compound; symmetry; theory; result; experiment
Sc8RuV7O32; #5; r²SCAN; "crystal density 4.41 g/cc; formation energy ΔEcp relative to the most competing phases 42 meV atom⁻¹; cohesive energy Ec 6.36 eV/atom"; -
Mn5B6; Cmmm; GGA-PBEsol; "crystal density 6.54 g/cc; formation energy ΔEcp relative to the most competing phases 28 meV atom⁻¹; DOS at EF 0.49 per eV per atom"; -
tricadmium silicate; #129; r2SCAN+rVV10; "crystal density 6.42 g/cc; formation energy ΔEcp relative to the most competing phases 4 meV atom⁻¹; cohesive energy Ec 4.50 eV/atom"; -
shortite Na2Ca2(CO3)3; -; r2SCAN+rVV10; "crystal density 2.68 g/cc; formation energy ΔEcp relative to the most competing phases -10 meV atom⁻¹; cohesive energy Ec 5.74 eV/atom"; density 2.61 g/cm³ (shortite, X-ray)
TcSb2; #58; r²SCAN; "crystal density 8.42 g/cc; formation energy ΔEcp relative to the most competing phases 38 meV atom⁻¹; cohesive energy Ec 3.84 eV/atom; DOS at EF 0.31 per eV per atom"; -
RbErS2; R-3m; r2SCAN+rVV10; "crystal density 5.00 g/cc; formation energy ΔEcp relative to the most competing phases -112 meV atom⁻¹"; -
BaCu4P2; #166; r²SCAN; "crystal density 6.48 g/cc; formation energy ΔEcp relative to the most competing phases 46 meV atom⁻¹; cohesive energy Ec 3.93 eV/atom; DOS at EF 0.25 per eV per atom"; -
MgRu2O6; #136; r2SCAN+U; "crystal density 5.59 g/cc; formation energy ΔEcp relative to the most competing phases -19 meV atom⁻¹"; -
durangite (NaAl(AsO4)F); -; r2SCAN+rVV10; "crystal density 3.95 g/cc; formation energy ΔEcp relative to the most competing phases -38 meV atom⁻¹; cohesive energy Ec 5.02 eV/atom"; density 3.92 g/cm³ (durangite, monoclinic, calculated from X-ray cell)
Mo2IrB2; #58; r²SCAN; "crystal density 12.04 g/cc; formation energy ΔEcp relative to the most competing phases 43 meV atom⁻¹; cohesive energy Ec 6.58 eV/atom; DOS at EF 0.47 per eV per atom"; -
La2Ni2Ag; #71; r2SCAN+rVV10; "crystal density 8.05 g/cc; formation energy ΔEcp relative to the most competing phases 34 meV atom⁻¹; cohesive energy Ec 4.54 eV/atom; DOS at EF 0.68 per eV per atom"; -
Gd3B2N4; #71; r²SCAN; "crystal density 8.19 g/cc; formation energy ΔEcp relative to the most competing phases 4 meV atom⁻¹; cohesive energy Ec 6.40 eV/atom; DOS at EF 0.11 per eV per atom"; -
rock-salt gallium(II) telluride; -; r2SCAN+rVV10; "crystal density 6.63 g/cc; formation energy ΔEcp relative to the most competing phases 185 meV atom⁻¹; cohesive energy Ec 3.00 eV/atom; DOS at EF 0.36 per eV per atom"; GaTe (monoclinic, C2/m): density 5.44 g/cm³
Ba2Cd(BO3)2; C2/m; r²SCAN; "crystal density 5.58 g/cc; formation energy ΔEcp relative to the most competing phases -28 meV atom⁻¹; cohesive energy Ec 5.84 eV/atom"; -
ReB2-type manganese diboride; -; r²SCAN; "crystal density 5.53 g/cc; formation energy ΔEcp relative to the most competing phases 107 meV atom⁻¹; cohesive energy Ec 5.44 eV/atom; DOS at EF 0.23 per eV per atom"; MnB2 (hexagonal, P6/mmm): density 5.34 g/cm³ (theoretical density from lattice)
ZnInPS; #160; r²SCAN; "crystal density 4.40 g/cc; formation energy ΔEcp relative to the most competing phases 67 meV atom⁻¹; cohesive energy Ec 3.17 eV/atom"; -
Si2BAs; #122; r²SCAN; "crystal density 3.63 g/cc; formation energy ΔEcp relative to the most competing phases 20 meV atom⁻¹; cohesive energy Ec 4.69 eV/atom"; -
cubic sodium molybdate; -; r²SCAN; "crystal density 3.67 g/cc; formation energy ΔEcp relative to the most competing phases -103 meV atom⁻¹; cohesive energy Ec 4.97 eV/atom"; density 3.6 g/cm³ (cubic, H1_1 type)
GeSi3O8; #71; r²SCAN; "crystal density 4.82 g/cc; formation energy ΔEcp relative to the most competing phases 131 meV atom⁻¹; cohesive energy Ec 5.94 eV/atom"; -
Ru4Rh5; #166; r²SCAN; "crystal density 12.44 g/cc; formation energy ΔEcp relative to the most competing phases 10 meV atom⁻¹; cohesive energy Ec 5.82 eV/atom; DOS at EF 1.02 per eV per atom"; -
GeSiS3; #14; r²SCAN; "crystal density 2.66 g/cc; formation energy ΔEcp relative to the most competing phases 29 meV atom⁻¹; cohesive energy Ec 4.01 eV/atom"; -
M-dysprosium tantalate; -; r²SCAN; "crystal density 9.23 g/cc; formation energy ΔEcp relative to the most competing phases -67 meV atom⁻¹"; -
copper(II) pyroarsenate; #12; r²SCAN; "crystal density 4.76 g/cc; formation energy ΔEcp relative to the most competing phases 13 meV atom⁻¹; cohesive energy Ec 4.14 eV/atom"; Cu2As2O7 (monoclinic): density 4.67 g/cm³
CdI2-type magnesium iodide; -; rev-vdW-DF2; "crystal density 4.49 g/cc; formation energy ΔEcp relative to the most competing phases -588 meV atom⁻¹"; density 4.43 g/cm³ (observed density)